compound & space group & case & theory & remark & result \\
\hline
Si impurity in the Σ19 (116)[1-10] symmetric tilt boundary of bcc tungsten & - & taking the place of tungsten atoms, 1.62 solute atoms per square nanometre & PBEsol + Landauer transport & the same calculation in r2SCAN missed its lab check on pure metals' clean boundaries; the functionals differ widely on the added resistance; may not be converged & specific resistance added to the clean boundary's 0.060 fΩ m²; specific resistance 1.24 fΩ m²; mean electron reflection probability 54.4 %; Landauer conductance per area 0.4374 ×10¹⁵ S/m² \\
diamond-cubic Ge & Fd-3m & As on Ge's site next to S on Ge's site, at the measured lattice, charge +1, atom: Ge with 1 S at 2.37 Å and 3 Ge at 2.43 to 2.47 Å, 2.4 Å from the defect & r²SCAN ΔSCF & such values missed their lab check; one k-point can split like atoms by about 0.3 eV; less sure, as charge may have moved towards the hole & core-level Ge 2p binding-energy shift (relative to the perfect crystal) 0.75 eV; final-state (screening) part of the Ge 2p shift (relative to the perfect crystal) 0.04 eV \\
the reaction Si2H6* → 2 SiH3* on Si-terminated tetragonal WSi2(112) precovered with 9.6 CO per nm² & - & 1.24 nm² cell & rev-vdW-DF2 & this method missed its lab check on clean surfaces' barriers; the layer has a lower arrangement that the search missed; the saddle has no imaginary mode on a rigid slab; the surface itself rearranges; counts from the reactant's rearranged layer; the top may be too high, as its layer is in a higher form than the reactant's; the search may have missed a lower arrangement of the layer; may include a further rebuilding of the surface; the layer is metastable; DFT didn't follow the whole path & energy of the transition state relative to the gas-phase reactant 1.44 eV; energy of the transition state less that on the clean surface, both relative to the gas 1.28 eV \\
amorphous 2:3:1 indium-gallium-zinc oxide & - & O atom (neighbours Ga at 1.83 Å (which has 4 O), Ga at 1.87 Å (4 O), In at 2.00 Å (5 O)), defect-free quenched configuration #4, spectral broadening 1 eV, measured ZnO peak used as the energy calibration standard & LAK with a full core hole on r²SCAN geometries & such values missed their lab check; a learned potential made the glass & onset of the O K-edge absorption (where the cross-section reaches 0.25 Mb) 532.64 eV; centroid of the O K-edge absorption (over 528 to 548 eV) 538.85 eV; peak energy of the O K-edge absorption (1st of 4 peaks) 535.1 eV; peak energy of the O K-edge absorption (2nd of 4 peaks) 536.3 eV; peak energy of the O K-edge absorption (3rd of 4 peaks) 540.3 eV; peak energy of the O K-edge absorption (4th of 4 peaks) 543.9 eV \\
α-cristobalite SiO2(101) slab terminated by 4.9 single Si–OH groups per nm² of surface & - & etch step (*NH)SiF(CH3)2 + HF(g) → *NH2 + SiF2(CH3)2(g) (HF breaking the last Si-N back bond), cell area 1.63 nm² & rev-vdW-DF2//r²SCAN+rVV10 & r2SCAN+rVV10 missed its lab check on barriers & activation barrier (from the adsorbed state) 0.52 eV; transition-state energy (relative to the separated reactants) 0.15 eV; reverse barrier (from the adsorbed products) 1.15 eV \\
CrO2(N(CH3)2)Cl + SiH3Cl channel of the bimolecular gas-phase CrO2Cl2 + SiH3N(CH3)2 reaction & - & - & transition-state theory with Eckart tunneling on PBE0-D3(BJ)//ωB97X-D3(BJ) & not checked against measurements & log10 of the rate constant in cm³ molecule⁻¹ s⁻¹ (100 °C, high-pressure limit) -20.4; log10 of the rate constant in cm³ molecule⁻¹ s⁻¹ (200 °C, high-pressure limit) -19.6; log10 of the rate constant in cm³ molecule⁻¹ s⁻¹ (300 °C, high-pressure limit) -18.9; log10 of the rate constant in cm³ molecule⁻¹ s⁻¹ (400 °C, high-pressure limit) -18.5 \\
a single Zn adatom on monolayer MoTe2 & - & unreacted with the surface & HSE06+D3(BJ)//r²SCAN+rVV10 & the same calculation in r2SCAN+rVV10 missed its lab check & binding energy against the free atom (positive if bound) 0.47 eV \\
fcc Ir Σ11 (113)[1-10] symmetric tilt grain boundary containing Hf solute & - & on the most open Ir site of the GB, 1 solute/0.86 nm² & DFT-r2SCAN & this method missed its lab check & segregation energy from a substitutional site in bulk Ir (negative if bound) -0.31 eV \\